Task: estimate the DFT-r2SCAN result for a Ge-on-Al substitution (GeAl) in AlGaIn₂As₄ [R3m] (1-in-4 replacement).
Answer: calculated energy of the lowest unoccupied state relative to the highest occupied state 0.000 eV

Q: What does DFT (LDA) give for a Rb-on-Sr substitution (RbSr) in SnSr₂O₄ [Cmce] (1-in-8 replacement)?
A: The M_tot per cell is 1 μ_B and the maximum atom-resolved spin moment is 0.492 μ_B.

Q: What does r²SCAN+D3(BJ)-ATM give for N substituting for O (3-fold site) in BaSrSe2O8 [R-3] (1 in 32)?
A: The M_tot per cell is 1 μ_B and the maximum atom-resolved spin moment is 0.636 μ_B.

Q: What does DFT-HSE06 give for a Pb-on-Sr substitution (PbSr) in PdSrF₄ [I4/mcm] (1-in-4 replacement)?
A: The substitutional energy is 5.1 eV.

Task: estimate the DFT-PBEsol result for InHgBa₂ [Immm].
Answer: B0 27 GPa

Q: What does DFT-PBEsol give for CsRb3Br4F4 [Amm2]?
A: The V/N is 27 Å³ per atom.

Task: estimate the r²SCAN+SOC result for a neutral In vacancy in Ba9In4N [P-1] (28-atom cell).
Answer: density of states within about 0.4 eV of the Fermi energy 0.940 states/eV per atom

Q: What does DFT-PBEsol give for a neutral missing Al atom (VAl) in AlMnSi [Pnma] (24-atom simulation cell, with respect to the elemental phases) (remark: doubtful: the cell isn't fully relaxed)?
A: The E_f is 2.5 eV.

Task: estimate the r²SCAN+rVV10 result for the (010) surface plane of Sc₆AsS₅ [C2/m] (thickness t = 11.0 Å).
Answer: density of states within about 0.2 eV of the Fermi energy 0.461 states/eV per atom

Q: What does DFT (LDA) give for InTlF₃ [C2/m]?
A: The harmonic mean of the directional hole effective masses is 1.712 mₑ.

Q: What does rVV10 give for a Sb-on-Se substitution (SbSe) (site 4 of 4) in TaZr₂HfSe₈ [C2/m] (1-in-16 replacement) (remark: doubtful)?
A: The substitutional energy is 2.2 eV.

Task: estimate the HISS result for In₃MgSr [I4̄m2].
Answer: calculated band gap 0.0 eV